Calculated properties

triclinic TaNbSn2S4Se4 (space group #2) | PET-OMat-S (machine-learned potential) (remark: doubtful: it includes the strain energy of another functional's geometry) | energy of mixing from NbSnS2Se2 and TaSnS2Se2 in the C2/m structure: -0.617 meV/atom
trigonal RaCa2As2 (space group #164), (11-20) surface, 7.3 Å thick | HSE06 | electron affinity: 2.73 eV